With r2SCAN, we obtain for an O atom (bonded to 1 In and 3 Zn at 1.92 to 2.29 Å) (the lower in coupling of 2 such) in amorphous In-Ga-Zn-O (In:Ga:Zn = 1:1:2) (pristine, quenched model 6) (remark: such values missed their lab check; a learned potential made the glass; the sign means little, as η is near 1) a quadrupole coupling C_Q of ¹⁷O of -2.06 MHz and a field-gradient asymmetry η of 1.
Calculations on the loss of one F atom from adsorbed PFO to the Rh(111) surface, leaving PO* and F* with rev-vdW-DF2 yield a P-F distance in the transition state (breaking bond) of 2.22 Å, a magnitude of the transition state's imaginary frequency (rigid slab) of 216 cm-1, a net Bader charge on the adsorbate in the transition state of -0.36 e and a zero-point correction to the forward barrier of -0.04 eV.
Calculations on a substitutional Se impurity in carbon (C) in Fd-3m (charge +2, atom: C with 3 C at 1.52 Å and 1 Se at 1.78 Å, 1.8 Å from the defect) with HSE06 ΔSCF on r2SCAN geometries (remark: such values missed their lab check) yield a core-level C 1s binding-energy shift (relative to the perfect crystal) of 2.67 eV.
With r2SCAN, we obtain for wurtzite Al0.67Sc0.33N containing 8.33 at.% lanthanum relative to total cations (-3% biaxially strained (0001) film, disorder represented by a single Al28Sc16La4N48 SQS, concerted polarization flip through the flat-layered hexagonal structure) (remark: not checked against measurements) a switching barrier of 449.3 meV per formula unit, an energy of the reversed state relative to the start, with the dopants left in place of 11.3 meV per formula unit and a spontaneous polarization (half the charge switched along c) of 121.6 μC/cm².
Calculations on a substitutional P impurity at the N site in beta-silicon nitride in P63/m (6h N site, charge +1, 1 unpaired electron, no free-carrier scattering, averaged over directions) with HSE06 (partly with r2SCAN force constants) + T-matrix and Boltzmann transport (remark: the same calculation in r2SCAN missed its lab check on dopants that give free carriers; the defect's scattering is probably a little low; leaves out scattering by the defect's spin or reorientation; rough, as it's largely extrapolated to long waves; this method makes the pure crystal's conductivity far too high) yield a lattice thermal conductivity at 300 K (1e21 defects/cm³) of 25.8 W/(m K).
With r2SCAN, we obtain for Zr at the (10-11)[1-210] symmetric tilt grain boundary in hcp Ru (one solute atom per 0.66 nm²) (remark: not checked against measurements) a free-surface segregation energy from a substitutional site in bulk Ru (negative if bound) (solute at its most stable site on either fracture surface) of -1.59 eV.
With ωB97M-V//ωB97X-D3(BJ), we obtain for the gas-phase dissociation MoCl(CO)⁻ → Mo(CO) + Cl⁻ (remark: not checked against measurements) a dissociation energy at 0 K of 2.61 eV.
Calculations on the reaction P-O + H2 → P-H + H-O of one molecule with one P-O bond in P-doped amorphous SiO2 (PSG) with eight Si atoms for every P atom (simulation cell Si32P4O74) (at one 1.58 Å bond chosen for a low-energy saddle point, where the P under attack has 4 O neighbours and the leaving O has 1 P and 1 Si, its other bond lying at 143° to this one) with r2SCAN on r2SCAN+rVV10 geometries (remark: barely checked against measurements; the glass is a bond-switching model; probably about 0.2 eV too low, to judge by coupled cluster on molecules; the highest of 2 saddles; the H passes by way of another atom; a higher saddle may lie on the way) yield a transition-state energy (relative to the free gas and the empty glass) of 2.16 eV and an activation barrier (from the molecule's lowest state beside the bond) of 2.09 eV.
With transition-state theory on ωB97M-V//PBE0-D3(BJ), we obtain for the gas-phase reaction Zn(nBu)Cl → ZnHCl + C4H8 (C4H8: 1-butene) (remark: not checked against measurements) a log10 of the high-pressure rate constant in s⁻¹ (200 °C) of -9.7, a log10 of the high-pressure rate constant in s⁻¹ (300 °C) of -5.7 and a log10 of the high-pressure rate constant in s⁻¹ (400 °C) of -2.9.
With r2SCAN, we obtain for an O atom (bonded to 2 In and 1 Zn; 3.61 Å from the defect) at interstitial H (charge -1; as H on metal; nearest metals In at 1.8 Å, Ga at 2.2 Å, Ga at 2.7 Å, Zn at 3.1 Å and In at 3.1 Å) in amorphous In-Ga-Zn-O (In:Ga:Zn = 1:2:1) (remark: not checked against measurements; a learned potential made the glass; usually not the lowest form at this charge; without the cell's charged background, about 0.2 eV higher per unit of positive charge; with the core hole its sign may differ) an initial-state O 1s binding-energy shift (relative to its element's mean in the defect-free film) of -0.70 eV and an initial-state O 1s binding-energy shift (relative to the same atom without the defect) of -0.02 eV.
With CCSD(T)//ωB97X-D3(BJ), we obtain for the gas-phase dissociative electron attachment e⁻ + CHFClI → CHClI + F⁻ (remark: not checked against measurements) a thermochemical threshold energy at 0 K of 1.16 eV.
With r2SCAN molecular dynamics, we obtain for the C recoil in silicon carbide (SiC) in P63mc (4H polytype, on one of the polytype's inequivalent sites, bonded to 4 Si, 192-atom cell at 0 K, kicked about 3° off [11-20], 36° from pointing at a bonded neighbour, on a line that passes 0.2 Å from the C atom 3.1 Å ahead) a greatest kinetic energy of any other atom (after a recoil of 11.9 eV) of 1.9 eV, a greatest kinetic energy of any other atom (after a recoil of 14.3 eV) of 2.2 eV, a greatest kinetic energy of any other atom (after a recoil of 17.2 eV) of 2.6 eV, a greatest kinetic energy of any other atom (after a recoil of 18.8 eV) of 2.7 eV and a greatest kinetic energy of any other atom (after a recoil of 20.6 eV) of 2.9 eV.